{"compound": "ordered SnS1.5Se0.5", "space_group": "Cm", "method": "PBE+D3(BJ)", "mean spacing of the layers [Å]": 5.872}
{"compound": "Sb4Se3Te3", "space_group": "C2/m", "method": "PBE+D3(BJ)", "mean spacing of the layers [Å]": 9.666}
{"compound": "BiSbTe3", "space_group": "Cm", "method": "PBE+D3(BJ)", "mean spacing of the layers [Å]": 6.227}
{"compound": "BiIn2SbTe6", "space_group": "Cm", "method": "PBE+D3(BJ)", "mean spacing of the layers [Å]": 9.839}
{"compound": "TiS3", "space_group": "P21/m", "method": "PBE+D3(BJ)", "mean spacing of the layers [Å]": 8.601}
{"compound": "SnBiSbTe4", "space_group": "C2/m", "method": "r2SCAN+rVV10", "mean spacing of the layers [Å]": 14.11}
{"compound": "alpha-MgCl2", "system": "nanosheet, 3 layers", "method": "PBE+D3(BJ)", "remark": "doubtful", "mean spacing of the layers [Å]": 5.862}
{"compound": "Sc2Bi2As3I3", "space_group": "C2/m", "method": "PBE+D3(BJ)", "mean spacing of the layers [Å]": 9.623}